Calculated properties

At the r²SCAN level, CaI2O8 [P2] shows a ρ of 4.45 g cm⁻³, an E_compound − E_competing phases of 168 meV per atom and an atomization energy per atom of 3.24 eV/atom. At the r²SCAN level, BeHF [No. 119] shows a magnetization M of 0.00 μB per atom. At the r2SCAN+U+rVV10 level, CrWCl6 [No. 51] shows a heat of formation of -1.21 eV/atom. According to r²SCAN, CuReO4 [I-4] has a heat of formation of -1.40 eV/atom. According to HSE, Y3PS3 [Pm-3m] has a computed direct gap Eg^dir of 1.13 eV. At the r2SCAN linear response level, RbMnFeF6 [No. 47] shows a magnon bandwidth from linear-response theory of 70 meV, a paramagnetic Curie temperature θp from linear-response theory of -525 K and a spin-wave velocity (linear response) of 23.0 km s⁻¹. According to GGA-PBE, CaRu4B4 [No. 86] has a magnetization M of 0.00 μB per atom. According to r2SCAN+U, NiSi(BO3)2 [No. 148] has a modulus of rigidity of 126 GPa and a Young's modulus of 314 GPa. According to r²SCAN, Fe2(BO3)(CO3) [No. 155] has a heat of formation of -1.78 eV/atom. At the r2SCAN+U level, Ag3FeSc3RhO9 [P3m1] shows a μ₀M (noncollinearity allowed) of 0.00 T and a m_net per magnetic atom (spins free to rotate) of 0.00 μB. At the r2SCAN+U, with Eu²⁺ and U = 5 eV level, EuNiGa2 [Cmcm] shows a position of the lowest unoccupied 4f level (r2SCAN+U) of 8.8 eV and a r2SCAN+U energy of the highest occupied 4f state of -1.4 eV. At the r²SCAN level, LaPdSb [P63/mmc] (no spin) shows a heat of formation of -1.27 eV/atom.